First-principles data

compound	space group	method	result
tetragonal InPS<sub>4</sub>	I-4	r2SCAN meta-GGA	mean Bader charge (In) 1.35 e; mean Bader charge (P) 1.57 e; mean Bader charge (S) -0.73 e
tetragonal Ba<sub>8</sub>Bi<sub>5</sub>As	I-4	r2SCAN+rVV10	mean Bader charge (Ba) 1.24 e; mean Bader charge (Bi) -1.61 e; mean Bader charge (As) -1.83 e
tetragonal LaNiRhGaSb	P4/nmm	r2SCAN meta-GGA	mean Bader charge (La) 1.53 e; mean Bader charge (Ni) -0.68 e; mean Bader charge (Rh) -0.60 e; mean Bader charge (Ga) -0.13 e; mean Bader charge (Sb) -0.12 e
orthorhombic LaEu<sub>2</sub>Pt<sub>3</sub>Pb<sub>3</sub>	Amm2	r2SCAN meta-GGA	mean Bader charge (La) 1.54 e; mean Bader charge (Eu) 1.34 e; mean Bader charge (Pt) -1.34 e; mean Bader charge (Pb) -0.06 e
monoclinic C<sub>2</sub>H<sub>6</sub>FeO<sub>6</sub>	P2<sub>1</sub>/c	r2SCAN+U+rVV10	mean Bader charge (Fe) 1.55 e; mean Bader charge (H) 0.46 e; mean Bader charge (C) 1.69 e; mean Bader charge (O) -1.28 e
monoclinic CuCoS<sub>4</sub>	P2<sub>1</sub>/c	r2SCAN meta-GGA	mean Bader charge (Cu) 0.66 e; mean Bader charge (Co) 0.76 e; mean Bader charge (S) -0.35 e
tetragonal Pt<sub>5</sub>Cu<sub>4</sub>Zn	P4/mmm	r2SCAN meta-GGA	mean Bader charge (Pt) -0.46 e; mean Bader charge (Cu) 0.41 e; mean Bader charge (Zn) 0.67 e
monoclinic PbTeO<sub>4</sub>	C2/c	r2SCAN meta-GGA	mean Bader charge (Pb) 1.48 e; mean Bader charge (Te) 3.44 e; mean Bader charge (O) -1.23 e
triclinic CsSb<sub>2</sub>S<sub>4</sub>	P-1	r2SCAN+rVV10	mean Bader charge (Cs) 0.82 e; mean Bader charge (Sb) 1.22 e; mean Bader charge (S) -0.81 e
monoclinic Na<sub>2</sub>LiTlF<sub>6</sub>	P2<sub>1</sub>/c	r2SCAN meta-GGA	mean Bader charge (Na) 0.91 e; mean Bader charge (Li) 0.92 e; mean Bader charge (Tl) 1.90 e; mean Bader charge (F) -0.77 e
rhombohedral CaPd<sub>4</sub>Al<sub>3</sub>	R-3m	r2SCAN meta-GGA	mean Bader charge (Ca) 1.42 e; mean Bader charge (Pd) -1.65 e; mean Bader charge (Al) 1.73 e
Na2ZnGe2Se6	I4/mcm	r2SCAN+rVV10	mean Bader charge (Na) 0.87 e; mean Bader charge (Zn) 0.83 e; mean Bader charge (Ge) 1.02 e; mean Bader charge (Se) -0.77 e
monoclinic Ag<sub>2</sub>Te<sub>2</sub>S	C2/m	r2SCAN+rVV10	mean Bader charge (Ag) 0.27 e; mean Bader charge (Te) 0.04 e; mean Bader charge (S) -0.62 e
ErCo3B2	P6/mmm, no. 191	r2SCAN meta-GGA	mean Bader charge (Er) 1.54 e; mean Bader charge (Co) -0.20 e; mean Bader charge (B) -0.47 e
monoclinic C<sub>3</sub>H<sub>9</sub>ClOPdS	P2<sub>1</sub>/c	r2SCAN+rVV10	mean Bader charge (Pd) 0.42 e; mean Bader charge (H) 0.08 e; mean Bader charge (C) -0.21 e; mean Bader charge (O) -1.34 e; mean Bader charge (S) 1.39 e; mean Bader charge (Cl) -0.56 e
tetragonal MgHf<sub>2</sub>Zr	P4mm	r2SCAN meta-GGA	mean Bader charge (Mg) 1.17 e; mean Bader charge (Hf) -0.31 e; mean Bader charge (Zr) -0.51 e